Calculated properties

According to r²SCAN+rVV10, a surface O atom (bonded to 2 Ta; 1.9 Å below the adsorbate-free surface's top heavy atom) beside the adsorbed product of the step O-H* + TaCl5 → O-TaCl4* + HCl on Ta2O5 (amorphous, 4.7 surface OH per nm²) (adsorbed at an areal density of 0.79/nm²) (remark: one small patch, and a learned potential made the glass; the surface is metastable, as it has a lower form; the product may have lower forms) has an O-Ta bond length (min) of 1.88 Å and a longest O–Ta bond length of 1.97 Å.